Within r2SCAN meta-GGA, tetragonal CrFe2Pt in No. 119 (remark: doubtful) is found to have a net spin moment of 0.68 μ_B/atom.
Within r2SCAN meta-GGA, monoclinic BaCuCrF6 in No. 5 (remark: doubtful) is found to have an average electron effective mass of 4.76 mₑ.